{"formula": "NaAlH4", "sg": "I41/a", "case": "neutral Al-on-Na antisite, 60-atom cell, from the pure elements", "xc": "PET-OMat-S (machine-learned potential)", "formation energy E_f [eV]": 2.8}
{"formula": "Co₄Pd₃", "sg": "P3m1", "xc": "MACE-MPA-0 (machine-learned potential)", "E_form [eV atom⁻¹]": 0.1}
{"formula": "RhCu₂Zn₅", "sg": "C2/m", "case": "neutral vacancy on the Zn sublattice (V_Zn) (next to 4 Cu, 2 Rh and 6 Zn), 32-atom cell", "xc": "BEEF-vdW", "density of states within about 0.4 eV of the Fermi energy [states/eV per atom]": 0.287}
{"formula": "iron difluoride (FeF₂)", "sg": "C2/m", "case": "(110) slab, 12.0 Å film", "xc": "DFT-HSE06", "remark": "not the ground state", "E_vac − E_CBM [eV]": 2.5}
{"formula": "Ca₂BiSbO₆", "sg": "R-3", "xc": "DFT-PBEsol", "static dielectric constant": 23}
{"formula": "Mg2HgZnSe4", "sg": "I-42m", "case": "(100) surface, 8.9 Å film", "xc": "HSEsol", "E_vac − E_CBM [eV]": 4.2}
{"formula": "TiPt₂Se₃Te₃", "sg": "P3m1", "case": "I-for-Te substitution (I_Te) (site 1 of 3), 1 in 12", "xc": "rVV10", "substitution energy E_sub [eV]": 0.1}
{"formula": "B11 TiAu", "sg": "P4/nmm", "case": "Mo substituting for Ti, 1 in 16", "xc": "r2SCAN+SOC", "remark": "doubtful: it includes the strain energy of another functional's geometry", "substitution energy E_sub [eV]": 1.3}
{"formula": "CsKS", "sg": "P4/nmm", "case": "neutral O interstitial defect (Oᵢ), 24-atom cell", "xc": "DFT-HSE06", "calculated maximum gap around the Fermi energy [eV]": 3.273, "calculated ε(lowest unoccupied) − ε(highest occupied) [eV]": 3.273}
{"formula": "RuRh₂Pt", "sg": "I4/mmm", "case": "(100) slab, 7.6 Å film", "xc": "r2SCAN+SOC", "remark": "doubtful: it includes the strain energy of another functional's geometry", "surface energy σ [J/m²]": 2.8}
{"formula": "scheelite-type barium molybdate(VI)", "sg": "I4₁/a", "case": "(001) slab, 6.3 Å film", "xc": "DFT-HSE06", "ionization energy [eV]": 7.9}
{"formula": "TiAuAl", "sg": "F-43m", "case": "Sc-for-Ti substitution (Sc_Ti), 1 in 8", "xc": "DFT-r2SCAN", "lattice parameter a [Å]": 6.098, "average distance from the impurity site to the 4 nearest atoms [Å]": 2.696, "per-atom volume change ΔV/V_0 [%]": 1.463}
{"formula": "Sc3S2", "sg": "R-3m", "xc": "MACE-MPA-0 (machine-learned potential)", "c44 [GPa]": 55.38, "Voigt-Reuss-Hill Poisson ratio ν_VRH": 0.251, "polycrystalline longitudinal sound velocity [km s⁻¹]": 6.635, "polycrystalline shear wave velocity [km s⁻¹]": 3.824, "Debye temperature from elastic constants [K]": 469.6}
{"formula": "MgLa3In12", "sg": "P4/mmm", "case": "neutral In vacancy (site 4 of 5), 32-atom cell, from the pure elements", "xc": "N12", "remark": "doubtful: it includes the strain energy of another functional's geometry", "formation energy E_f [eV]": 1.8}
{"formula": "HfPt3Se5Te3", "sg": "P3m1", "case": "neutral Pt vacancy (site 3 of 3), 36-atom cell", "xc": "EV93", "density of states within about 0.4 eV of the Fermi energy [states/eV per atom]": 0.346}
{"formula": "LaRh₆Ge₃As", "sg": "P-6m2", "case": "Ga-for-Ge substitution (Ga_Ge), 1 in 9", "xc": "r2SCAN+rVV10+SOC", "density of states within about 0.4 eV of the Fermi energy [states/eV per atom]": 0.375}
{"formula": "tin monoarsenide (SnAs)", "case": "(110)-cut slab, about 12 Å thick, with Si for the outermost Sn", "xc": "DFT-PBEsol", "remark": "doubtful", "density of states within about 0.2 eV of the Fermi energy [states/eV per atom]": 0.372}
{"formula": "lanthanum orthoantimonate (LaSbO₄)", "sg": "I4₁/a", "case": "(001) slab, 8.7 Å film", "xc": "DFT-r2SCAN", "ionization energy [eV]": 7.4}
{"formula": "MnSnS₄", "sg": "P2/m", "case": "2D sheet, 1 layer", "xc": "DFT-HSE06", "remark": "doubtful: it includes the strain energy of another functional's geometry", "E_form [eV atom⁻¹]": -0.4}
{"formula": "hafnium dioxide (HfO₂)", "sg": "Pca2₁", "case": "H-for-O substitution (H_O) (4-fold site), 1 in 16", "xc": "SevenNet-0 (machine-learned potential)", "substitution energy E_sub [eV]": 5.4}
{"formula": "ZrI2Cl", "sg": "Amm2", "xc": "HSE06+D3(BJ)", "remark": "doubtful", "calculated maximum gap around the Fermi energy [eV]": 0.830}
{"formula": "Al₄PAsSb₂", "sg": "Amm2", "xc": "DFT-HSE06", "calculated maximum gap around the Fermi energy [eV]": 1.266, "calculated ε(lowest unoccupied) − ε(highest occupied) [eV]": 1.266}
{"formula": "InGa₇P₆As₂", "sg": "Cm", "xc": "B3LYP", "calculated maximum gap around the Fermi energy [eV]": 1.831, "calculated ε(lowest unoccupied) − ε(highest occupied) [eV]": 1.831}
{"formula": "CaAgZn₄", "sg": "F-43m", "case": "Zr-for-Ca substitution (Zr_Ca), 1 in 4", "xc": "PET-OMat-S (machine-learned potential)", "substitution energy E_sub [eV]": 0.4}